Compound & System & Functional & Remark & Reaction energy, ΔE [eV] \\
\hline
N_2O≡Si dangling bond near the Si(001)/Si$_4$O$_5$N$_2$ interface & 1.9 Å into the amorphous Si4O5N2 from interface 1, total charge 0, reaction: Si• + H2S → Si-SH + H & RPBE & one path at one site in one model; not checked against measurements & 0.74 \\
Ga dangling bond back-bonded to three N atoms near the interface of SiO$_2$ on the polar faces of GaN & 0.7 Å into the GaN from interface 1, the Ga face, (0001), of GaN against SiO2, total charge 0, reaction: among the atoms of Ga-H + H2O, a step that breaks Ga-H and O-H and forms Ga-O, Ga-H and H-H & DFT (r2SCAN) & one path at one site in one model; not checked against measurements & 0.93 \\
dangling bond on an As atom bonded to two Ga atoms and one In atom close to the In$_{0.5}$Ga$_{0.5}$As(110)/Al$_2$O$_3$ interface & 1.1 Å into the In0.5Ga0.5As from interface 2, the lower (110) face of In0.5Ga0.5As against Al2O3, total charge -1, reaction: As-H + H in a bond of the channel → bare As + H2 & hybrid DFT (HSE06) & one path at one site in one model; the bonds that change differ from those named; the reactants have a lower arrangement; the products have a lower arrangement; not checked against measurements & -1.00 \\
dangling bond on an N atom bonded to two Si, near Si$_3$N$_4$/polar-Al$_{0.25}$Ga$_{0.75}$N interfaces & 4.8 Å into the amorphous Si3N4 from interface 2, the N face, (000-1), of Al0.25Ga0.75N against Si3N4, total charge 0, reaction: N-H + H′2 → N-H′ + HH′ & DFT (r2SCAN) & one path at one site in one model; not checked against measurements & 0.00 \\
regular Si-O bond near the a-Al$_2$O$_3$/a-SiO$_2$ interface & 0.4 Å into the amorphous Al2O3 from interface 1, total charge 0, reaction: Si-O + H2 → Si-H + H-O & DFT (r2SCAN) & one path at one site in one model; not checked against measurements & 0.83 \\